Calculated properties

Ru2CoNi2Al5 (P4/mmm); SevenNet-l3i5 (machine-learned potential); enthalpy of formation: -0.7 eV/atom
cubic intermetallic MgLa2Zn(110) (Fm-3m), 8.0 Å film; DFT-r2SCAN; γ_surf: 0.8 J/m²
monoclinic At3In (C2/m), Hg dopant on an In site, 1 in 8; r²SCAN+D3(BJ); energy of substitution: 1.9 eV
YHf2N3 (P-3m1), (11-20) surface, 4.9 Å film; DFT-HSE06; calculated band gap E_g: 0.0 eV
monoclinic As3BrO6Pb2 (P21/m), Sn dopant on an As site (site 1 of 3), 1 in 12; DFT-r2SCAN (remark: doubtful: differences from other cells or methods may come from unequal k-meshes, smearings or other settings); maximum spin magnetic moment on a single atom: 0.133 μ_B
rhombohedral BrH3S (R3m); r²SCAN+D3(BJ); cell length a: 5.544 Å; c-axis lattice parameter: 8.434 Å
orthorhombic barium oxide BaO3 (Aea2), P dopant on an O site (5-fold site), 4.17% P; DFT-PBEsol (remark: doubtful); calculated largest eigenvalue gap in the neighborhood of the Fermi level: 0.701 eV
orthorhombic lutetium copper strontium selenide LuCuSrSe3 (Cmcm); DFT-PBEsol; polycrystalline shear modulus in the Voigt-Reuss-Hill approximation: 21.43 GPa; Hill Young's modulus E_H: 56.90 GPa; Poisson's ratio (Hill): 0.327; v_L (polycrystal): 3.498 km/s; shear sound speed (polycrystalline): 1.772 km/s; Debye temperature from elastic constants: 208.5 K
AgAuCuGa2 (Fmm2); BEEF-vdW; calculated band gap E_g: 0.0 eV
orthorhombic intermetallic MgLa2Zn3In4 (C222), Ag dopant on an In site (site 2 of 3), 1 in 12; DFT (LDA); DOS near E_F (about ±0.4 eV): 0.368 states/eV per atom
tetragonal intermetallic YPt9Ga2 (P4/mmm); TM; DOS near E_F (about ±0.4 eV): 0.566 states/eV per atom
hexagonal intermetallic Ta2IrGa3 (P63/mmc), Ti dopant on a Ta site, 1 in 12; DFT-HSE06; DOS near E_F (about ±0.4 eV): 0.411 states/eV per atom